HSE06 run on ZnVO3 (Cmcm) finished: calculated bandgap = 3.87 eV
HSE06 run on Ni2SnSb, (010)-oriented film, about 10 Å thick, orientation given in the ordered crystal's axes, with gold in place of the outermost tin finished: calculated bandgap = 0.00 eV
HSEsol run on TaIrZn2 (I-4m2), (100) surface, 10.4 Å film finished: calculated bandgap = 0.00 eV
r²SCAN+D3(BJ)-ATM run on ScAgTe2 (11-20) surface (P-3m1), t_film = 10.4 Å finished: calculated bandgap = 0.95 eV
HSE06 run on In2Al2AsSb3 (010) surface (P1), t_film = 8.8 Å finished: calculated bandgap = 1.38 eV
HSE06 run on Cs2Pd3S4 (Fmmm) finished: calculated bandgap = 2.38 eV
HSE06 run on pyrochlore In2Ir2O7 finished: calculated bandgap = 0.00 eV
r²SCAN+D3(BJ) run on RhIr2Te6 (100) surface (C2/m), t_film = 10.0 Å finished: calculated bandgap = 0.00 eV
HSE06 run on MgTi2Pt2 (101) surface (P4/mbm), t_film = 9.6 Å finished: calculated bandgap = 0.00 eV
PBEsol+SOC run on B19 TiAu martensite finished: calculated bandgap = 0.00 eV
AM05 run on LaPd5Ge2 (C2/m) finished: calculated bandgap = 0.00 eV
PBEsol run on Y3PdZn3Si2 (10-10) surface (P-62m), t_film = 5.9 Å finished: calculated bandgap = 0.00 eV
r2SCAN run on SrRh2B2 (010) surface (Fddd), t_film = 9.3 Å finished: calculated bandgap = 0.00 eV
HISS+SOC run on In3P2Sb (110) surface (Cmc2_1), t_film = 4.2 Å finished: calculated bandgap = 2.70 eV
PBEsol+DMFT run on WCr2, (001)-oriented film, ~13 Å thick finished: calculated bandgap = 0.00 eV
HSE06 run on Y2ZrZn3 (P-3m1) finished: calculated bandgap = 0.00 eV
HSE06 run on CoPSe (P2_1/c) finished: calculated bandgap = 0.94 eV
HSEsol run on Ca3Ni2Ga3 (C2/m), (010) surface, 6.1 Å film finished: calculated bandgap = 0.00 eV
r2SCAN run on MnFe4PtNi4 (P4mm), (110) surface, 7.2 Å film finished: calculated bandgap = 0.00 eV
r2SCAN run on TiMn2O6 (10-10) surface (P-31m), t_film = 8.3 Å (remark: not the ground state) finished: calculated bandgap = 0.39 eV
r2SCAN run on Ag3Bi3ZrS8 (R-3m) finished: calculated bandgap = 1.04 eV
N12 run on TaNiGe (Pnma) finished: calculated bandgap = 0.00 eV
PBE0@PBE run on Ba2TlPCl2 (11-20) surface (P-6m2), t_film = 8.9 Å finished: calculated bandgap = 1.89 eV
HSE06 run on HfPtCuIn (F-43m), (110) surface, 9.1 Å film finished: calculated bandgap = 0.00 eV